HSE gives a neutral O vacancy (site 6 of 6) in Pb3ZrTi2O9 [Pmm2] (30-atom cell) a computed largest spacing between adjacent energy levels near the Fermi level of 2.285 eV and a computed E_LUMO − E_HOMO of 1.228 eV. HSE06@PBE gives Mg2SiGeO6 [Cm] a computed largest spacing between adjacent energy levels near the Fermi level of 4.959 eV and a computed E_LUMO − E_HOMO of 4.959 eV.